First-principles data

1. reaction Ru(CH2CHCHCH2)(PhEt)* + O* → Ru(PhEt)* + CH2CHCHCH2O* on Ru(0001), PhEt: ethylbenzene: rev-vdW-DF2 (remark: this method missed its lab check; only an estimate, as no saddle converged) activation barrier from the separately adsorbed reactants 1.95 eV
2. gaseous PtH(CH3)2(NH2)(CO)2: ωB97X-D3(BJ) dipole moment 1.68 D
3. gaseous In(OH), name: hydroxoindium: ωB97M-V//ωB97X-D3(BJ) (remark: not checked against measurements) vertical ionization energy 9.16 eV, adiabatic ionization energy 9.10 eV
4. gas-phase protolysis Ru(CH3)Cp(CO)2 + CH3OH → Ru(CH3O)Cp(CO)2 + CH4: transition-state theory with Eckart tunneling on PW6B95-D3(BJ)//ωB97X-D3(BJ) (remark: the same calculation in ωB97M-V missed its lab check on rates) log10 of the rate constant in cm³ molecule⁻¹ s⁻¹ (100 °C, high-pressure limit) -42.9, log10 of the rate constant in cm³ molecule⁻¹ s⁻¹ (200 °C, high-pressure limit) -36.9, log10 of the rate constant in cm³ molecule⁻¹ s⁻¹ (300 °C, high-pressure limit) -32.9, log10 of the rate constant in cm³ molecule⁻¹ s⁻¹ (400 °C, high-pressure limit) -30.1